First-principles data

rev-vdW-DF2 predicts that atomic F adsorbed on Ir(111) precovered with 3.9 C per nm² (1.03 nm² cell) (remark: the search may have missed a lower arrangement of the layer) has a shortest adsorbate-to-substrate F–Ir bond distance of 1.95 Å.